Y2OS (P4/nmm); r2SCAN; interband ε2 (3 eV) 3.7; interband ε2 (5 eV) 2.6
Zr9O2N4 (P-3c1, trigonal); r2SCAN; shear modulus 119 GPa; Young's modulus 299 GPa; Poisson ratio 0.25; density 6.97 g/cm³; hydrostatic bulk modulus 199 GPa; universal anisotropy index 0.02
Zr2CoIr3Si4 (zirconium cobalt iridium silicide) (P-4m2, tetragonal); r2SCAN; absorption of a small sphere in water (400 to 700 nm) 14 μm²/μm³; absorption of a small sphere in water (700 to 1350 nm) 5.1 μm²/μm³
Cu2Zn7 (P-31m); r2SCAN; absorption of a small sphere in water (400 to 700 nm) 8.5 μm²/μm³; absorption of a small sphere in water (700 to 1350 nm) 2.0 μm²/μm³
Y3Co4Ga2 (C2/m); r2SCAN; elastic constant (C46) 10.1 GPa
intermetallic VRhPdAu (P4mm, tetragonal); r2SCAN (remark: metallic, and in good metals electrons carry most of the heat); bulk over shear modulus 3.08; longitudinal sound speed 4.56 km/s; transverse sound speed 2.17 km/s; mean sound speed 2.44 km/s; Debye temperature 295 K; minimum lattice thermal conductivity 0.82 W/(m K)
NiTiF6 (nickel titanium fluoride) (Fm-3m, cubic); r2SCAN+U shifted to the HSE06 gap; onset of direct absorption at 10 per μm 5.26 eV; direct absorption at 589 nm 0.00 per μm; efficiency of an ideal solar cell 0.5 μm thick by direct absorption 0.0 %
Ba3Sc2O5Te (P4/mmm, tetragonal); r2SCAN; theoretical least direct gap with spin-orbit coupling 2.01 eV
RbAu4In6 (P-6m2); r2SCAN; electrons per atom (filled shells, In 5p) 2.0; band centre from the Fermi level (filled shells, In 5p) -3.60 eV
Li4PbCrO6 (lithium lead chromium oxide) (C2, monoclinic); r2SCAN; mean Bader charge (Li) 0.90 e; mean Bader charge (Pb) 2.07 e; mean Bader charge (Cr) 2.04 e; mean Bader charge (O) -1.29 e
intermetallic HfVW (Imma, orthorhombic); r2SCAN; absorption of a small sphere in water (400 to 700 nm) 9.9 μm²/μm³; absorption of a small sphere in water (700 to 1350 nm) 4.1 μm²/μm³
intermetallic Sr2AgAu6Zn (C2/m, monoclinic); r2SCAN; states at Fermi level with spin-orbit coupling 0.37 per eV per atom